| formula | case | theory | remark | quadrupole coupling eQVzz/h of ¹¹B [MHz] | field-gradient asymmetry η | net spin on the atom (in its Voronoi cell) [electrons] | net s spin on the atom (in its PAW sphere) [electrons] | net p spin on the atom (in its PAW sphere) [electrons] |
|---|---|---|---|---|---|---|---|---|
| hexagonal BN | Be$_{B}$-V$_{N}$ associate, at the measured lattice, charge +1, spin 1/2, about Cs symmetry, nucleus: B with 2 N at 1.38 Å, with the most spin, mean of 2 alike | hybrid DFT (HSE06) | this charge is never the stable one | -4.60 | 0.08 | 0.364 | 0.025 | 0.134 |